monoclinic NbTaY₂O₈ (space group C2, no. 5), N_O (site 2 of 4), with 12.5% nitrogen by GGA-PBE -> net spin magnetic moment per cell 1 Bohr magnetons, largest atomic spin magnetic moment 0.531 Bohr magnetons
rock-salt strontium sulfide(001) slab, d_slab = 8.9 Å by r²SCAN (remark: doubtful: it includes the strain energy of another functional's geometry) -> E_surf 0.43 J m⁻²